Computed values

Formula, Space group, Method, Remark, Result, experimental value
beta-SrBr2, Fm-3m, MACE-MPA-0 (machine-learned potential), -, shear modulus (Hill average) 8.11 GPa; Young's modulus (Hill average) 22.19 GPa; elastic constant C11 58.04 GPa; elastic constant C12 12.81 GPa; elastic constant C44 3.40 GPa; Poisson's ratio (Hill average) 0.367, -
NaLiTa2O6, No. 65, SevenNet-l3i5 (machine-learned potential), -, shear modulus (Hill average) 100.1 GPa; Young's modulus (Hill average) 241.6 GPa; Poisson's ratio (Hill average) 0.207; longitudinal speed of sound in a polycrystal 6.324 km/s; transverse speed of sound in a polycrystal 3.843 km/s; elastic Debye temperature 552.8 K, -
NiAgAl2, No. 160, EAM (force field), doubtful: it relaxed to a cell whose proportions differ from the given one's by over 8%, shear modulus (Hill average) 36.17 GPa; Young's modulus (Hill average) 97.51 GPa; elastic constant C11 168.0 GPa; elastic constant C12 86.83 GPa; elastic constant C13 74.76 GPa; elastic constant C33 155.9 GPa, -
MnFe2Ni9, No. 164, MEAM (force field), -, shear modulus (Hill average) 82.38 GPa; Young's modulus (Hill average) 214.7 GPa; elastic constant C11 303.9 GPa; elastic constant C12 126.0 GPa; elastic constant C13 113.1 GPa; elastic constant C33 321.4 GPa, -
In3P2As, No. 44, MACE-MPA-0 (machine-learned potential), -, shear modulus (Hill average) 26.14 GPa; Young's modulus (Hill average) 69.02 GPa; Poisson's ratio (Hill average) 0.320; Vickers hardness (empirical estimate) 3.948 GPa; longitudinal speed of sound in a polycrystal 4.521 km/s; transverse speed of sound in a polycrystal 2.326 km/s, -
YSc2In3N6, No. 8, PET-OMat-S (machine-learned potential), -, shear modulus (Hill average) 94.83 GPa; Young's modulus (Hill average) 238.5 GPa; Poisson's ratio (Hill average) 0.258; longitudinal speed of sound in a polycrystal 6.652 km/s; transverse speed of sound in a polycrystal 3.801 km/s; elastic Debye temperature 537.5 K, -
Y2Sc3AlN6, Cm, PET-OMAD-S (machine-learned potential), -, shear modulus (Hill average) 121.2 GPa; Young's modulus (Hill average) 296.9 GPa; Poisson's ratio (Hill average) 0.224; longitudinal speed of sound in a polycrystal 8.347 km/s; transverse speed of sound in a polycrystal 4.976 km/s; elastic Debye temperature 716.8 K, -
ScNiP, F-43m, MACE-MPA-0 (machine-learned potential), -, shear modulus (Hill average) 67.73 GPa; Young's modulus (Hill average) 174.7 GPa; elastic constant C11 214.8 GPa; elastic constant C12 100.5 GPa; elastic constant C44 75.86 GPa; Poisson's ratio (Hill average) 0.290, -
fcc Fe, Fm-3m, PET-OMat-S (machine-learned potential), not the ground state, shear modulus (Hill average) 99.43 GPa; Young's modulus (Hill average) 227.3 GPa; elastic constant C11 165.7 GPa; elastic constant C12 76.34 GPa; elastic constant C44 168.5 GPa, "Young's modulus = 120 GPa (austenite (fcc), 1185 K, dynamic technique), C11 = 154 GPa (fcc, 1428 K), C12 = 122 GPa (γ (fcc), single crystal, 1428 K, adiabatic, approximate), C44 = 77 GPa (γ (fcc), single crystal, 1428 K, adiabatic, approximate); Fe (Im-3m): shear modulus = 82 GPa (polycrystal, electrolytic)"
ordered Cd0.5Hg0.5Te, No. 156, PET-OMat-S+D3(BJ) (machine-learned potential), -, shear modulus (Hill average) 12.54 GPa; Young's modulus (Hill average) 34.09 GPa; elastic constant C11 58.18 GPa; elastic constant C12 35.71 GPa; elastic constant C13 26.54 GPa; elastic constant C33 69.87 GPa, -
NaVSeS, P-6m2, PET-OMAD-S+D3(BJ) (machine-learned potential), -, shear modulus (Hill average) 52.70 GPa; Young's modulus (Hill average) 129.5 GPa; elastic constant C11 154.1 GPa; elastic constant C12 48.23 GPa; elastic constant C13 40.36 GPa; elastic constant C33 151.2 GPa, -
CuAlSSe, No. 25, PET-MAD-S 1.6 (machine-learned potential), -, shear modulus (Hill average) 31.61 GPa; Young's modulus (Hill average) 83.30 GPa; Poisson's ratio (Hill average) 0.318; longitudinal speed of sound in a polycrystal 5.299 km/s; transverse speed of sound in a polycrystal 2.739 km/s; elastic Debye temperature 337.1 K, -
Mn2RhCo, No. 225, SevenNet-0 (machine-learned potential), -, shear modulus (Hill average) 64.73 GPa; Young's modulus (Hill average) 176.6 GPa; elastic constant C11 280.1 GPa; elastic constant C12 184.2 GPa; elastic constant C44 79.15 GPa; Poisson's ratio (Hill average) 0.364, -
FeCoNi2, Pmma, EAM (force field), -, shear modulus (Hill average) 63.93 GPa; Young's modulus (Hill average) 169.2 GPa; Poisson's ratio (Hill average) 0.323; longitudinal speed of sound in a polycrystal 5.322 km/s; transverse speed of sound in a polycrystal 2.720 km/s; elastic Debye temperature 406.1 K, -
LuBiAl2O6, No. 123, MACE-MPA-0 (machine-learned potential), -, shear modulus (Hill average) 116.0 GPa; Young's modulus (Hill average) 289.0 GPa; elastic constant C11 312.3 GPa; elastic constant C12 127.7 GPa; elastic constant C13 123.8 GPa; elastic constant C33 330.9 GPa, -
TlAlPAs, No. 156, SevenNet-0 (machine-learned potential), -, shear modulus (Hill average) 19.23 GPa; Young's modulus (Hill average) 52.01 GPa; elastic constant C11 89.13 GPa; elastic constant C12 43.74 GPa; elastic constant C13 42.26 GPa; elastic constant C33 93.67 GPa, -